Computed values

r2SCAN run on ordered Ge₀.₁₈₇₅Si₀.₈₁₂₅(2̄11) slab (space group P1), top layer Ge₂Si₆, then GeSi₇ finished: workfunction = 4.82 eV
r2SCAN run on Mn₂CoSn(011) slab (space group Imm2), top layer Mn, then Co finished: workfunction = 3.62 eV
r2SCAN run on EuRhSi₃(001) slab (space group I4mm), top layer Eu, then Si finished: workfunction = 2.45 eV
r2SCAN run on ordered Hf₀.₅Zr₀.₅AsTe(011) slab (space group Imm2), top layer Te, then As and Hf finished: workfunction = 5.11 eV
r2SCAN run on Sr2IrPd3Sn4 (space group P-4m2), (101) surface, ending in half a plane of Sr over IrSn finished: workfunction = 2.88 eV
r2SCAN run on ScHfSb (space group P4/nmm), (100) surface, ending in ScHfSb over ScHfSb finished: workfunction = 3.83 eV
r2SCAN run on full-Heusler Ru₂TiSi(111) slab, top layer a half-occupied layer of Ti, then Ru finished: workfunction = 3.29 eV
r2SCAN run on Hf₂CuGe₄(110) slab (space group Cmcm), top layer Hf, then Ge, Ge and Cu finished: workfunction = 3.95 eV
r2SCAN run on Ca₃Ir₄Ge₄(110) slab (space group I4̄3m), top layer a half-occupied layer of Ca, then Ge finished: workfunction = 3.14 eV
r2SCAN run on ordered NiGe₀.₂₅Si₀.₇₅(100) slab (space group P2₁/m), top layer GeSi, then 4 Ni finished: workfunction = 4.84 eV
r2SCAN run on YPd₂Ga₃(101̄1) slab (space group P6/mmm), top layer a half-occupied layer of Ga, then Pd finished: workfunction = 4.39 eV
r2SCAN run on LaPt₂Sn₂(001) slab (space group P2₁/m), top layer Pt, then 2 Sn finished: workfunction = 4.88 eV